Task: estimate the PBEsol result for Cu5InP (space group P4/mmm).
Answer: ΔHf -0.03 eV/atom

Task: estimate the MACE-MPA-0 (machine-learned potential) result for K2HfNbO6 (space group Fm-3m).
Answer: lowest ω_opt(Γ) (< 0 if imaginary) 118.2 cm^-1

Q: What does PBEsol+DMFT give for Rb3NbSeTe3 (space group R3m) (biaxially strained by -2.4% in the (0001) plane)?
A: The maximum dynamically screened moment of a d shell in the paramagnetic state is 0.000 Bohr magnetons and the largest equal-time local magnetic moment of any d shell is 1.696 Bohr magnetons.

Q: What does PBEsol give for Zr2CuHg (space group P4/mmm)?
A: The ΔHf is -0.20 eV/atom.

Q: What does rSCAN give for TiTaWMo (space group Pmmm)?
A: The near-Fermi-level density of states (DOS, window half-width ≈ 0.2 eV) is 1.236 states/eV per atom and the average Fermi velocity is 4.816 10⁵ m/s.

Task: estimate the vdW-DF3-opt2 result for Co2HfSi2 (space group I4/mmm) (applied [100]–[001] shear of +3.6%).
Answer: theoretical band-gap energy 0.00 eV

Task: estimate the r2SCAN result for WPdPt (space group Cmcm) (biaxially strained by +2.4% in the (100) plane).
Answer: lowest ω_opt(Γ) (< 0 if imaginary) 73.92 cm^-1

Q: What does r2SCAN+D4 give for CsK3Au2BiSb (space group Pm)?
A: The CBM effective mass is 0.35 m_0.

Q: What does HSE06 give for Ba2CuN2 (space group I4/mmm) (in the Ca2CuN2 lattice)?
A: The theoretical band-gap energy is 0.00 eV.

Task: estimate the HSE06 result for AlGa3NAs3 (space group Pm).
Answer: theoretical band-gap energy 0.00 eV

Task: estimate the PBEsol result for CoPtCu10 (space group C2/m).
Answer: lowest ω_opt(Γ) (< 0 if imaginary) 97.74 cm^-1

Task: estimate the PET-OMAD-S (machine-learned potential) result for CaLaPTe (space group R3m).
Answer: bulk modulus K 57 GPa